Calculated properties

* regular O atom near the a-Al2O3/a-InGa3Zn2O8 interface, 6.5 Å into the amorphous InGa3Zn2O8 from interface 2, total charge +1, reaction: O-H → H on another O, sought towards the channel's middle: DFT (r2SCAN) (remark: one path at one site in one model; not checked against measurements) activation energy for the reverse reaction, E_a,r 0.44 eV
* an O vacancy near the interface of amorphous Al2O3 on amorphous InGaZn4O7, 0.1 Å into the amorphous Al2O3 from interface 1, total charge +2, reaction: H in the O vacancy + H on a nearby anion → the vacancy + H2: HISS (remark: one path at one site in one model; an end point may not be fully relaxed; more than one step, with one saddle converged; the path dips below its start; not checked against measurements) forward activation energy 0.44 eV
* hexagonal lanthanum oxide in P-3m1, V(O) center, charge -2, spin 1, on the O site with 4 La at a mean 2.39 Å, about C3v symmetry, nucleus: La with 6 O at 2.37 to 2.85 Å, 3.75 Å from the atom with the most spin, mean of 3 alike: PBEsol on HSE06 geometries atomic spin population (Voronoi partitioning) 0.172 electrons
* dissociation of an isolated ZnF(NH2) molecule into Zn(NH2) and F⁻ upon capture of a free electron: r2SCAN-D4//ωB97X-D3(BJ) (remark: not checked against measurements) thermochemical threshold at 0 K 2.05 eV
* tetragonal Ta2Si (ditantalum silicide) in I4/mcm, random distribution of silicon vacancies, c = 6.2/100 per lattice site, or 19% relative to Si sites only, static ions, directional average: LDA + Kubo-Greenwood on PBEsol geometries (remark: not checked against measurements; may be somewhat high, as the method gives the perfect crystal a resistivity too; spin-orbit coupling, which is left out, would probably raise it) residual (zero-temperature) resistivity 99.1 μΩ·cm, specific residual resistivity of the defects ρ_0/c 16 μΩ cm per % of sites
* zircon-type ZrSiO4, V(O) center, lowest-energy structure taken separately for each charge: hybrid DFT (HSE06) (remark: the supercell may bias an open shell's anisotropy; not checked against measurements) change in defect formation energy at -1.5% volumetric strain under hydrostatic deformation, charge state -1, Fermi level at the VBM -4 meV, change in defect formation energy at +1.5% volumetric strain under hydrostatic deformation, charge state -1, Fermi level at the VBM -14 meV, strain-induced shift in formation energy under -2% in-plane biaxial strain on (001), q = -1, E_F = E_VBM -24 meV, strain-induced shift in formation energy under +2% in-plane biaxial strain on (001), q = -1, E_F = E_VBM -73 meV, strain-induced shift in formation energy for the lowest-energy defect orientation, uniaxial stress along [100], -1% strain, q = -1, E_F = E_VBM -31 meV, strain-induced shift in formation energy for the lowest-energy defect orientation, uniaxial stress along [100], +1% strain, q = -1, E_F = E_VBM -39 meV
* clean AlN(10-10) slab, etch step *AlCl2 + Cl2(g) → *AlCl2-Cl + Cl (on 1 Al and 1 N) (Cl2 splitting its Cl-Cl bond; once the site has reacted with 2 Cl2), periodic surface cell, 0.93 nm² in area: r2SCAN+rVV10 (remark: not checked against measurements; a barrierless path may exist; a higher saddle may lie on the way; a lower path may exist; other bonds change too; the product is barely a minimum; the product isn't quite the equation's; the saddle covers only a later part of the step; the saddle covers only part of the step) backward reaction barrier 0.00 eV
* wurtzite Al0.67Sc0.33N with 8.33% La on the cation sublattice, no applied stress, one SQS realization with cell contents Al28Sc16La4N48: r2SCAN+rVV10 volumetric mass density 3.821 g/cm³, ω_eff,⊥ of the polar phonons (⊥ c) 539 cm^-1, effective polar phonon frequency along c 439 cm^-1
* clean Mo(110), C atom (in C6H6N; bonded to N and 2 C, and to Mo of the surface) of the adsorbed product of the step aniline → NHPh* + H* (aniline dissociates at a bond to H), adsorption density 0.89 nm⁻²: r2SCAN+rVV10 (remark: the product may have lower forms) length of the C–N bond 1.41 Å, r(C-C) 1.45 Å, carbon–molybdenum bond distance to the surface 2.18 Å, height above the topmost non-hydrogen atom of the adsorbate-free surface 2.1 Å
* amorphous InGaZnO4, Ga atom (bonded to 5 O at 1.86 to 2.11 Å), defect-free, quenched sample 6: HSE06 on r2SCAN geometries (remark: such values missed their lab check; a learned potential made the glass) ⁷¹Ga quadrupole coupling constant (C_Q) 22.5 MHz
* Cl_Sc in Al3Sc(111) (Al/Sc-terminated, site depth 2.6 Å), Cl moves off-site on relaxation: rev-vdW-DF2 vertical position of Cl above the clean surface's outermost atoms -1.58 Å, off-site displacement of Cl 1.24 Å, shortest Cl–Al distance 2.52 Å, shortest Cl–Sc distance 2.82 Å, q_Bader(Cl) -1.06 e, max. host atom displacement 0.62 Å
* Si dangling bond (backed by two N and one O) with P in place of the Si near the interface of SiO2 on Si3N4, depth in a-Si3N4 = 0.7 Å, relative to interface 2: DFT (r2SCAN) (remark: one site in one model; one charge is only metastable; the glass itself may hold the carrier; the defect moves or rebonds away from this site; the same calculation in HSE06 missed its lab check) E(+2/+1) − E_V, with E_V of amorphous Si3N4 -0.49 eV
* a-SiO2 with an OH site density of 4.1 sites/nm², reaction O-H* + Mo(NtBu)2(NMe2)2 → O-Mo(NtBu)(NHtBu)(NMe2)2* (Mo(NtBu)2(NMe2)2 = bis(tert-butylimido)bis(dimethylamido)molybdenum), surface cell area 1.45 nm², p = 10 Pa: transition-state theory on HSE06-D3(BJ)//r2SCAN+rVV10 (remark: r2SCAN+rVV10 missed its lab check on sticking probabilities; a lower path may exist; one patch of a glass that a learned potential made; the adsorbed and transition states count from slightly different forms of the surface; the reference surface relaxed to a lower form; the slab has a lower form; with estimated vibrations) log10 k_fwd (k_fwd in s⁻¹, adsorbed reactant) at 250 °C 8.1
* reaction Ti(CH3CH(CH3)OH)(CH3CH(CH3)O)3(NH2)* → Ti(CH3CH(CH3)O)3(NH2)* + CH3CH(CH3)OH* on N/Ti-terminated TiN(100): r2SCAN+rVV10//rev-vdW-DF2 (remark: the same calculation in rev-vdW-DF2 missed its lab check) reaction barrier measured from the adsorbed reactant 0.75 eV
* t-HfO2 (001) slab in vacuum (P42/nmc, 6 cation layers), indices for (a, b, c) = (3.6, 3.6, 5.2) Å, 2 NH3(ads) per 25 Å² on each side: r2SCAN+rVV10 (remark: not checked against measurements; it may have no barrier to the lower form; only metastable) mean effective coordination number CN_eff for cation plane 1 from the top surface and its counterpart from the bottom surface 5.6, mean effective coordination number CN_eff for cation plane 2 from the top surface and its counterpart from the bottom surface 6.2, mean effective coordination number CN_eff for cation plane 3 from the top surface and its counterpart from the bottom surface 6.5
* isolated Ti⁰–Rh⁰ atom pair, energy: CM frame, scattering: classical, potential: repulsive part, state: lowest found: scalar-relativistic ωB97M-V (remark: not checked against measurements) momentum-transport cross section for collisions at 100 eV 3.63 Å², momentum-transport cross section for collisions at 300 eV 2.36 Å², momentum-transport cross section for collisions at 1000 eV 1.35 Å², momentum-transport cross section for collisions at 3000 eV 0.693 Å²
* Ca-Zr co-doped wurtzite GaN with 12.5% Ca and 12.5% Zr on the cation sites, stress-free, one Ga36Ca6Zr6N48 SQS, homogeneous ferroelectric reversal along the path through the layered-hexagonal nonpolar reference: DFT (PBEsol) (remark: not checked against measurements) polarization switching barrier 254.7 meV per formula unit, end-point energy difference of the switching path (final minus initial) at fixed dopant arrangement -2.2 meV per formula unit, ferroelectric polarization P_s along c, half of the total reversal 2P_s 117.7 μC/cm²
* cubic Al (aluminum) in Fm-3m, freestanding 1.15-nm-thick (111)-oriented thin film, thickness: 5 atomic layers, top-side adsorbate: ordered Cl at 7.3 atoms/nm², temperature: 300 K, transport direction: [1-21]: DFT (r2SCAN) (remark: not checked against measurements; the adsorbed atoms are so close that they probably repel and overlap) ballistic conductance normalised to width 13.5 G₀/nm, ballistic conductance normalised to cross-sectional area 0.909 ×10¹⁵ S/m², (G_bal/A)/(G_bal/A)_bulk 0.638, electrical conductivity normalized to the bulk value for the same constant relaxation time 0.393, ballistic conductance normalized to the clean-film value in the same crystallographic direction 0.635
* gas-phase dissociative electron attachment e⁻ + SnCl(OEt) → Sn(OEt) + Cl⁻: r2SCAN-D4//ωB97X-D3(BJ) (remark: not checked against measurements) thermochemical threshold at 0 K 0.64 eV
* gas-phase reaction SnF4(NH3) → SnF4 + NH3: a collision-limit estimate on ωB97M(2)//PBE0-D3(BJ) (remark: not checked against measurements) log₁₀ of the upper-bound high-pressure-limit rate coefficient in s⁻¹ at 200 °C 4.5, log₁₀ of the upper-bound high-pressure-limit rate coefficient in s⁻¹ at 300 °C 6.6, log₁₀ of the upper-bound high-pressure-limit rate coefficient in s⁻¹ at 400 °C 8.1
* P at the Σ9 symmetric tilt grain boundary with [1-10] tilt axis and (114) habit plane in fcc Rh, Γ = 1/1.23 atoms/nm²: DFT (PBEsol) (remark: only its sign in r2SCAN was checked against measurements; the fracture surfaces are metastable) Rice-Wang embrittlement energy per solute atom, signed negative for embrittlers and positive for cohesion enhancers, solute at its lowest-energy site on either fracture surface -1.71 eV
* Si–H bond cleavage in the silicon cluster model Si(SiH3)2(OH)-H by HF2⁻ in aqueous solution, associative attack at 1 molar etchant, with 3 more water molecules included explicitly: LC-ωPBE-D3(BJ)/SMD//B3LYP-D4 (remark: this method missed its lab check) Gibbs energy change ΔG for forming the prereaction complex from the separated reactants at 25 °C 20.9 kJ/mol, Gibbs free energy of the first transition state (Si-F bond formation) relative to the separated reactants at 25 °C 59.7 kJ/mol, free energy of the adduct intermediate relative to the isolated reactants at 25 °C 37.7 kJ/mol, Gibbs free energy of TS2 (Si–H bond cleavage with H transfer) relative to the separated reactants at 25 °C 56.6 kJ/mol, G(product complex) − G(separated reactants) at 25 °C -49.9 kJ/mol
* cubic NiAl (nickel monoaluminide) in Pm-3m, freestanding 0.72-nm-thick (100)-oriented thin film, thickness 5 atomic layers, two Al-terminated surfaces, plus an ordered top-side F adlayer, areal density 6.1 at./nm², T = 300 K, I ∥ [010]: DFT (r2SCAN) (remark: not checked against measurements) ballistic conductance normalised to width 7.03 G₀/nm, ballistic conductance normalised to cross-sectional area 0.762 ×10¹⁵ S/m², (G_bal/A)/(G_bal/A)_bulk 0.771, electrical conductivity normalized to the bulk value for the same constant relaxation time 0.857
* monoclinic ZrO2 in P21/c, Cl on O's site next to a vacancy of O, in its lowest form at each charge: DD-r2SCAN (remark: not checked against measurements) V_rel (q = +1, E_F = VBM) 12.1 Å³, trace of the relaxation volume tensor for q = +1, E_F at the CBM 12.4 Å³, formation energy shift per percent of tensile biaxial (001) strain, q = +1, at E_F = E_V -29 meV/%, strain derivative of the defect formation energy under uniaxial tension along [100], charge state +1, Fermi level at the VBM -84 meV/%